DFT results

## wurtzite GaN co-doped with Ca (16.7% of cation sites) and Ti (16.7% of cation sites), (0001) monodomain film, in-plane biaxial strain 0%, a single quasi-random Ga<sub>32</sub>Ca<sub>8</sub>Ti<sub>8</sub>N<sub>48</sub> configuration
LDA results
remark: not checked against measurements
elastic tensor component C<sub>11</sub>: 265 GPa
elastic tensor component C<sub>12</sub>: 133 GPa
elastic tensor component C<sub>13</sub>: 115 GPa
elastic tensor component C<sub>33</sub>: 241 GPa
elastic tensor component C<sub>44</sub>: 67 GPa

## wurtzite AlN co-doped with Ca (8.33% of cation sites) and Hf (8.33% of cation sites), (0001) monodomain film, in-plane biaxial strain -3%, a single quasi-random Al<sub>40</sub>Ca<sub>4</sub>Hf<sub>4</sub>N<sub>48</sub> configuration
r2SCAN+rVV10 results
remark: not checked against measurements
elastic tensor component C<sub>11</sub>: 368 GPa
elastic tensor component C<sub>12</sub>: 171 GPa
elastic tensor component C<sub>13</sub>: 124 GPa
elastic tensor component C<sub>33</sub>: 364 GPa
elastic tensor component C<sub>44</sub>: 83 GPa

## Zn-doped polar orthorhombic Hf<sub>0.5</sub>Zr<sub>0.5</sub>O<sub>2</sub> (Pca2₁) with Zn on 6.25% of cation sites and charge-compensating vacancies on 3.12% of O sites, no applied stress, random alloy modelled by one Hf<sub>15</sub>Zr<sub>15</sub>Zn<sub>2</sub>O<sub>62</sub> SQS, single-domain, axis convention: 1 the longest axis, 3 parallel to P on the fluorite-referenced branch
LDA results
remark: not checked against measurements
elastic tensor component C<sub>11</sub>: 359 GPa
elastic tensor component C<sub>22</sub>: 381 GPa
elastic tensor component C<sub>33</sub>: 388 GPa
elastic tensor component C<sub>23</sub>: 137 GPa
elastic tensor component C<sub>13</sub>: 123 GPa
elastic tensor component C<sub>12</sub>: 153 GPa

## wurtzite Al<sub>0.75</sub>Sc<sub>0.25</sub>N doped with 8.33% Y on the cation sites, (0001) monodomain film, in-plane biaxial strain -1%, a single quasi-random Al<sub>32</sub>Sc<sub>12</sub>Y<sub>4</sub>N<sub>48</sub> configuration
LDA results
remark: not checked against measurements
elastic tensor component C<sub>11</sub>: 296 GPa
elastic tensor component C<sub>12</sub>: 163 GPa
elastic tensor component C<sub>13</sub>: 136 GPa
elastic tensor component C<sub>33</sub>: 227 GPa
elastic tensor component C<sub>44</sub>: 86 GPa